According to r²SCAN on HSE06 geometries, Ag on the Al site in AlN (aluminum nitride) (charge +1, spin 3/2, about C3v symmetry, nucleus: N with 3 Al at 1.89 Å and 1 Ag at 2.13 Å, 2.13 Å from the atom with the most spin) has a ¹⁴N NQCC of 3.58 MHz and a Voronoi spin population of the atom of 0.437 electrons.